## NaBeF3 [P-1]
r²SCAN, of the electrons alone, at long wavelengths results
birefringence: 0.004
refractive index: 1.329

## Rb₂N₃I [P4/mbm, #127]
r²SCAN, of the electrons alone, at long wavelengths results
birefringence: 0.122
refractive index: 1.673

## BaNiO2 [Cmcm]
r²SCAN, of the electrons alone, at long wavelengths results
birefringence: 0.538
refractive index: 2.294

## bismuth tantalate [P2/c, #13]
HSE06, of the electrons alone, at long wavelengths results
birefringence: 0.174
refractive index: 2.313

## Al₂LiSe₃I [Cm, #8]
r²SCAN, of the electrons alone, at long wavelengths results
birefringence: 0.082
refractive index: 2.143

## Ba2Mg(BO3)2 [R-3m]
HSE06, of the electrons alone, at long wavelengths results
birefringence: 0.112
refractive index: 1.779

## LiCaP (lithium calcium phosphide) [Pnma, #62]
r²SCAN, of the electrons alone, at long wavelengths results
birefringence: 0.038
refractive index: 2.701

## Ta₃O₇F [Pmmn, #59]
r²SCAN, of the electrons alone, at long wavelengths results
birefringence: 0.384
refractive index: 2.241

## scheelite-type ZnSrF₄
HSE06, of the electrons alone, at long wavelengths results
birefringence: 0.006
refractive index: 1.457
measured: refractive index = 1.455 (at 589 nm)

## ScYBrCl₂ [C2/m, #12]
r²SCAN, of the electrons alone results
birefringence: 0.817
refractive index: 2.474

## ZrNI [R-3m]
r²SCAN, of the electrons alone, at long wavelengths results
birefringence: 0.286
refractive index: 2.594

## BaAg₄Te₃ (barium silver telluride) [P4/mmm, #123]
r²SCAN, of the electrons alone, at long wavelengths results
birefringence: 0.279
refractive index: 3.315